Task: estimate the r²SCAN+rVV10 result for a 2-atom Ru cluster on monolayer MoSe2 (unreacted with the surface) (remark: this method missed its lab check; rests on an intact structure that is metastable against reacting with the surface; the flat form isn't level).
Answer: energy of the heaped or upright form less the flat-lying form 0.49 eV

Task: estimate the r2SCAN meta-GGA result for Ti solute at the (10-11)[1-210] symmetrical tilt grain boundary in hcp Ru (areal solute density 1/0.66 nm⁻²) (remark: not checked against measurements).
Answer: solute segregation energy at the fracture surface, lowest-energy site of both surfaces, relative to a substitutional site in bulk Ru (negative means attraction to the surface) -0.42 eV

Q: What does r²SCAN ΔSCF give for an In atom (with a share of the trapped electrons; neighbours O at 2.10, 2.16, 2.16, 2.18 and 2.52 Å; nearest metal Ga at 3.19 Å; 2.14 Å from the defect) at an O vacancy (charge 0; the missing O was bonded to 3 In and 1 Ga; nearest metals In at 2.1 Å, In at 2.1 Å, Ga at 2.2 Å, In at 2.4 Å and In at 2.6 Å) in amorphous phase of In-Ga-Zn-O with 3:1:1 cation stoichiometry (remark: not checked against measurements; a learned potential made the glass; it may ionize in a larger cell)?
A: The EB(In 3d) − ⟨EB(In 3d, defect-free film)⟩ is -0.42 eV.

Task: estimate the scalar-relativistic MP2 result for an isolated neutral Kr–Hg atom pair (lowest-energy electronic solution found, vs. two non-interacting atoms) (remark: not checked against measurements).
Answer: V(r = 1.8 Å) 11.62 eV, V(r = 2 Å) 6.045 eV, V(r = 2.2 Å) 3.226 eV, V(r = 2.4 Å) 1.726 eV, V(r = 2.6 Å) 0.905 eV and V(r = 2.8 Å) 0.452 eV

Task: estimate the rev-vdW-DF2 result for Zr-substitutional W in freestanding ML 1T-ZrS₂ (remark: such values missed their lab check).
Answer: (0/−1) charge transition level above the VBM 0.96 eV, (0/−1) charge transition level below the CBM 0.18 eV and vacuum-referenced (0/-1) charge transition level -5.63 eV

Q: What does PBEsol (partly with r²SCAN force constants) + T-matrix and Boltzmann transport give for N on O's site in wurtzite BeO (space group P63mc) (neutral, 1 unpaired electron, 1e20 defects/cm³, averaged over directions) (remark: the same calculation in r2SCAN missed its lab check; leaves out scattering by the defect's spin or reorientation)?
A: The κ_lat at 300 K with boundary scattering (L = 20 nm) is 46.6 W/m·K, the κ_lat at 300 K with boundary scattering (L = 100 nm) is 104 W/m·K and the κ_lat at 300 K with boundary scattering (L = 1000 nm) is 158 W/m·K.

Task: estimate the harmonic transition-state theory on rev-vdW-DF2 result for RhCl(CO)₂(a) + BH₂(a) → Rh(CO)₂(a) + BH₂Cl(a) on a Rh(111) surface (remark: this method missed its lab check on barriers).
Answer: lg(kf/s⁻¹) at 200 °C, site-normalised, unit coverages 5.6, lg(kf/s⁻¹) at 300 °C, site-normalised, unit coverages 6.8, lg(kf/s⁻¹) at 400 °C, site-normalised, unit coverages 7.6 and log10 of the reverse rate constant in s⁻¹ at 300 °C, per site at unit coverages 8.5

Task: estimate the r²SCAN+rVV10//rev-vdW-DF2 result for Mo(321) with adsorbed SiH₃Cl (remark: the same calculation in rev-vdW-DF2 missed its lab check; some starts fell apart, so it may be short-lived).
Answer: adsorption energy E_ads (negative = bound) -2.59 eV and ΔE_form with SiH₄, HCl and H₂ gases as the energy reference -3.38 eV

Q: What does DD-RSH-CAM give for interstitial Cu in zinc-blende AlP (space group F-43m) (remark: a lower state may be missing; this method missed its lab check)?
A: The highest stable charge q is 1 e and the lowest stable charge state is 0.00 e.

Task: estimate the r²SCAN ΔSCF on r²SCAN+rVV10 geometries result for a C atom (in C8H8O2Ru; bonded to 2 H and 2 C; one of 2 alike) of the adsorbed product of the step Ru(chd)(CO)3 → Ru(chd)(CO)2* + CO (chd = 1,3-cyclohexadiene) on α-cristobalite SiO₂(101) surface with 4.9 single silanol groups per nm² (surface coverage 0.61 nm⁻²) (remark: its lab check passed, but had no case like this; the product may have lower forms).
Answer: C 1s BE (vs. E_vac of the adsorbate-free surface, one-point calibration to experiment) 290.04 eV

Task: estimate the B3LYP-D4/C-PCM result for the second activated complex in the rupture of the Si–N bond of Si(NHSiH₃)₂F–NHSiH₃ (a cluster mimicking silicon nitride) by HF₂⁻ in aqueous medium (3 further explicit waters, etchant at 1 mol/L, associative path; at this point: 2 H transfers).
Answer: Si–N_LG distance (LG: leaving group) 1.818 Å and magnitude of the imaginary wavenumber 1003 1/cm

Task: estimate the r²SCAN+rVV10 result for the reaction P-O + NH3 → P-NH2 + H-O of one molecule with one P-O bond in BPSG with an atomic ratio B:P:Si = 3:2:14 (modeled as Si₂₈B₆P₄O₇₅) (at one 1.56 Å bond picked for a low transition state, with the attacked P bonded to 4 O, and the leaving O to 1 B and 1 P at an angle of 110° to the bond, in the product) (remark: the glass is a bond-switching model; other bonds change too).
Answer: distance between the attacked P and the leaving O 2.68 Å, distance between the attacked P and the N of the molecule 1.61 Å, distance between the N of the molecule and the transferred H 3.23 Å and distance of the transferred hydrogen atom from the leaving oxygen atom 0.96 Å

Task: estimate the r²SCAN+rVV10 with HSE06 band edges result for an I_S center in 2H-moly disulfide (dopant-favourable growth limit, (Δμ_I, Δμ_S) = (-1.06, -1.49) eV with respect to the elements) (remark: not converged with the cell's size; not checked against measurements).
Answer: charge-state +1 formation energy (EF at the VB maximum) 1.09 eV, charge-state 0 formation energy (EF at the VB maximum) 2.15 eV, charge-state -1 formation energy (EF at the VB maximum) 3.50 eV and formation energy (EF = Eg/2) 1.83 eV

Task: estimate the transition-state theory on CCSD(T)//PBE0-D3(BJ) result for the gas-phase reaction InH2(SH) → InH + H2S (remark: not checked against measurements).
Answer: log10(k∞/s⁻¹) at 200 °C -7.6, log10(k∞/s⁻¹) at 300 °C -3.9 and log10(k∞/s⁻¹) at 400 °C -1.2

Task: estimate the HISS result for defect complex of N_O and F near the interface of amorphous Al₂O₃ on amorphous InGaZnO₄ (2.5 Å deep in a-InGaZnO₄, measured from interface 1) (remark: one site in one model; includes a wider rearrangement of the stack; an unsure charge correction; not checked against measurements).
Answer: E_bind of F (isolated-atom reference, positive = stable against loss of the atom), same charge -1 with and without the atom 3.30 eV and binding energy of F relative to a free F atom (positive if bound), Fermi level at the CBM of amorphous InGaZnO₄ 4.76 eV

Q: What does rev-vdW-DF2 give for the reaction RhCl* + H* → Rh* + HCl* on Si-terminated MnP-type RhSi(011) (axes b < a < c) (remark: this method puts whole depositions too far uphill)?
A: The reaction energy at infinite separation of the adsorbed species is 1.36 eV.

Task: estimate the a collision-limit estimate on r²SCAN-D4//PBE0-D3(BJ) result for the gas-phase reaction Ga(EtCp)3 → Ga(EtCp)2 + EtCp (remark: not checked against measurements).
Answer: log10 of the upper limit to the high-pressure-limit rate constant (s⁻¹) at 200 °C -4.7, log10 of the upper limit to the high-pressure-limit rate constant (s⁻¹) at 300 °C -0.1 and log10 of the upper limit to the high-pressure-limit rate constant (s⁻¹) at 400 °C 3.2

Task: estimate the HSE06 hybrid DFT result for a single H2O inserted into amorphous In-Ga-Zn oxide (10:1:1 cation ratio) as an intact molecule or an OH pair (averaged over sites neighbouring voids) (remark: a learned potential made the glass; not checked against measurements, and a related check on crystals missed).
Answer: reaction energy for dissociation of the molecule into two hydroxyls -0.73 eV

Q: What does rev-vdW-DF2 give for gaseous Ga2(hmds)2(Me)2(NH2)2 (from the crystal with space group P21/c, 2 formula units per primitive cell)?
A: The total dipole moment μ_tot is 0.00 D, the average Ga–N bond length is 1.985 Å and the average Ga–C bond length is 1.969 Å.

Q: What does transition-state theory on rev-vdW-DF2//r²SCAN+rVV10 give for the reaction Hf(NMe2)4 → C8H23HfN4* + H* (by C-H scission; Hf(NMe2)4 = tetrakis(dimethylamido)hafnium) at a full inhibitor layer of benzenethiol (bound by PhSH → C6H5* + S* + ½ H2; 2.0 per nm²) on clean (110) facet of W (A = 1.48 nm², P = 10 Pa) (remark: not checked against measurements; a product has no bond to the surface, and might desorb; an unconfirmed saddle; with estimated vibrations)?
A: The common logarithm of the rate coefficient for the reverse process (per second) at 250 °C is 10.4.

Q: What does r²SCAN on HSE06 geometries give for the Ge_Si-Va_Si complex in beta-trisilicon tetranitride (charge -1, spin 1/2, about C1 symmetry, nucleus: N with 1 N at 1.48 Å, 1 Si at 1.76 Å and 1 Ge at 1.80 Å, part of the defect, 4.04 Å from the atom with the most spin)?
A: The N↑ − N↓ in the atom's Voronoi cell is -0.001 electrons.

Task: estimate the r²SCAN + Boltzmann transport with a constant mean free path result for GeNb3S6 (space group P63/mcm) (r2SCAN structure) (remark: not checked against measurements).
Answer: [ρ(B) − ρ(0)]/ρ(0) (orbital, B ⊥ J, mean of three axes, Bλ = 100 T nm) 1.9 %, [ρ(B) − ρ(0)]/ρ(0) (orbital, B ⊥ J, mean of three axes, Bλ = 1000 T nm) 48 %, longitudinal Lorentz-force magnetoresistance Δρ/ρ0 (three-axis mean, B × mean free path = 100 T nm) 0.19 % and longitudinal Lorentz-force magnetoresistance Δρ/ρ0 (three-axis mean, B × mean free path = 1000 T nm) 1.2 %

Q: What does r²SCAN-D4//ωB97X-D3(BJ) give for the Cl⁻ + SbFCl⁺ ion-pair channel of gas-phase SbFCl₂ under electron impact (remark: not checked against measurements)?
A: The thermodynamic threshold energy at 0 K is 8.44 eV.

Q: What does r2SCAN meta-GGA give for the C_O-Hᵢ complex in ordered Hf₀.₅Zr₀.₅O₂ (space group Pc, #7) (polar orthorhombic phase, Hf and Zr in alternate (001) planes, charge -1, on the O site with 2 Hf at 2.12 to 2.24 Å and 2 Zr at 2.15 to 2.26 Å, atom: Hf with 6 O at 2.04 to 2.27 Å, 1 C at 2.18 Å and 1 H at 2.18 Å, 2.2 Å from the defect)?
A: The ground-state partial charge on hafnium from Bader analysis is 2.55 e and the change in Hf Bader charge relative to the perfect crystal is -0.11 e.

Q: What does LAK + Landauer transport give for the asymmetric 22° (-1 0 -5)/(1 0 2) GB in C54-phase TiSi₂ (a-axis shortest, c-axis longest) (remark: the same calculation in r2SCAN missed its lab check on pure metals' clean boundaries)?
A: The resistance-area product is 1.85 fΩ m², the mean electron reflection probability for incidence from the (-1 0 -5) grain is 50.6 %, the mean electron reflection probability for incidence from the (1 0 2) grain is 53.7 % and the Landauer G/A is 0.2819 ×10¹⁵ S/m².

Q: What does optB88-vdW//rev-vdW-DF2 give for Nb₄N₅ (space group I4/m, #87) (remark: not checked against measurements)?
A: The enthalpy of formation at 298 K from solid Nb and N₂ gas at 1 bar (harmonic approximation) is -1.235 eV atom⁻¹.

Task: estimate the PBE0-D3(BJ)//ωB97X-D3(BJ) result for gaseous CH3Cl (name: chloromethane) (remark: not checked against measurements).
Answer: adiabatic electron affinity (anion is a weakly bound complex of fragments) 0.15 eV and vertical electron detachment energy of the weakly bound anionic fragment complex 3.70 eV

Q: What does ωB97M-V//ωB97X-D3(BJ) give for gaseous AsCl(SH) (name: chloro(sulfanyl)arsenic) (remark: not checked against measurements)?
A: The electron affinity (adiabatic) is 1.83 eV.

Q: What does r2SCAN meta-GGA give for the intrinsic SF on (111) in a disordered face-centred cubic Ag₀.₈₃₃Zn₀.₁₆₇ alloy (segregation-free) (remark: this method missed its lab check)?
A: The excess energy of the fault per unit area is 7.5 mJ/m².

Q: What does harmonic transition-state theory on rev-vdW-DF2 give for the decomposition of adsorbed cyclo[C(CH₃)(SiCl₂)CHCHCHCH] to adsorbed cyclo[C(CH₃)(SiCl)CHCHCHCH] and adsorbed Cl on Si-terminated PtSi(011) (cell axes b < a < c) (remark: this method missed its lab check on barriers; the surface itself rearranges)?
A: The log10 of the reverse rate constant in s⁻¹ at 300 °C, per site at unit coverages is 7.7.

Q: What does LAK on r²SCAN geometries give for interstitial H (charge 0; as H on metal; nearest metals Zn at 1.7 Å, In at 2.0 Å, Zn at 2.3 Å, In at 2.8 Å and In at 2.9 Å) in amorphous In-Zn oxide (In:Zn = 1:2) (remark: not checked against measurements; a learned potential made the glass; the structure isn't a minimum in HSE06; this form is never the stable one in HSE06)?
A: The rms EPR linewidth ΔB_rms (whole pattern, In, Ga and H hyperfine structure) is 22.3 mT, the standard deviation of the complete electron paramagnetic resonance line shape from hyperfine coupling to all indium, gallium and hydrogen nuclei but the single largest contributor is 11.9 mT and the spin delocalization (participation ratio, fraction of the ~160-atom cell) is 0.063.

Task: estimate the rev-vdW-DF2 result for solid W(iPr-guan)(C3H7N)Cl3 (C3H7N has SMILES CC(C)[N-2]) (molecular crystal, SG P-1, 2 f.u./primitive cell, disordered structure treated as ordered).
Answer: ρ_calc 1.822 g/cc